PtRu (space group P4/mmm) / WC / DOS near E<sub>F</sub> (about ±0.2 eV) 1.372 states/eV per atom / average v<sub>F</sub> 4.747 10⁵ m/s
Nb2MoRu (space group Fm-3m) / WC / DOS near E<sub>F</sub> (about ±0.2 eV) 0.531 states/eV per atom / average v<sub>F</sub> 3.595 10⁵ m/s